Calculated properties

Task: estimate the DFT-PBEsol result for Zr$_3$Au [P4/mmm, tetragonal].
Answer: resistivity ρ at 300 K 39.3 micro-ohm cm

Task: estimate the r2SCAN+D4 result for ordered Zn$_{0.25}$Hg$_{0.75}$Te [R3m, rhombohedral].
Answer: formation energy -0.26 eV per atom

Task: estimate the r2SCAN+rVV10 result for ordered MoS$_{1.5}$Se$_{0.5}$ [Pm, monoclinic] (remark: without LO-TO splitting).
Answer: highest phonon wavenumber at q = 0 (without LO–TO splitting) 456 cm-1

Task: estimate the DFT-r2SCAN result for Nb$_5$Ni [P4/mmm, tetragonal].
Answer: lowest optical phonon frequency at Γ (imaginary shown as negative) 62.88 cm-1